Calculated properties

- Ti2TaRu3 (Cmmm), +1.5% shear deformation between [001] and [100]: PET-OMAD-S (machine-learned potential) E_strain 0.975 meV/atom, shear stress τ 1.394 GPa
- forsterite (magnesium orthosilicate) (Pnma), -3% [100] uniaxial strain: PET-OMat-S (machine-learned potential) E_strain 4.969 meV/atom, uniaxial stress (tension positive) -5.016 GPa
- Ti4CoAl7 (Imm2), -4.5% biaxial strain parallel to (001), zero out-of-plane strain: SevenNet-l3i5 (machine-learned potential) E_strain 58.16 meV/atom, avg. in-plane stress (+ = tension) -15.15 GPa
- alpha-lithium aluminum oxide (R-3m), (11-20) biaxial strain, ε = +0.5%: PET-MAD-S 1.6 (machine-learned potential) E_strain 0.454 meV/atom, avg. in-plane stress (+ = tension) 1.802 GPa
- MoTe2, sheet, +1.5% uniaxial strain along a shortest lattice vector: DFT-PBE E_strain 1.619 meV/atom, uniaxial membrane stress (negative in compression) 0.982 N/m
- Fe2RuPd2Ni3 (Pmm2), +1.5% biaxial strain parallel to (010), zero out-of-plane strain: PET-OMat-S (machine-learned potential) E_strain 6.713 meV/atom, avg. in-plane stress (+ = tension) 5.557 GPa
- Zn5C2Te (P-62m), -3% biaxial strain in the (0001) plane: DFT-r2SCAN E_strain 19.00 meV/atom, avg. in-plane stress (+ = tension) -5.806 GPa
- rocksalt silver chloride, +1.5% [110] uniaxial strain: DFT-PBEsol E_strain 0.222 meV/atom, uniaxial stress (tension positive) 0.250 GPa
- zircon-type ZrSiO4, under uniaxial strain of +1.5% in the [001] direction, other dimensions fixed: rigid-ion Morse (force field) E_strain 3.389 meV/atom, uniaxial stress (tension positive) 6.490 GPa
- Pb2SO5 (C2/m), -1% [010] uniaxial strain: MACE-MPA-0 (machine-learned potential) E_strain 0.276 meV/atom, uniaxial stress (tension positive) -0.530 GPa
- argutite (germania), (001) biaxial strain, ε = +0.5%: PET-MAD-S 1.6 (machine-learned potential) E_strain 0.544 meV/atom, avg. in-plane stress (+ = tension) 1.852 GPa
- W3GeSi5 (Fmm2), -3% [001] uniaxial strain: MACE-MPA-0 (machine-learned potential) E_strain 22.24 meV/atom, uniaxial stress (tension positive) -17.37 GPa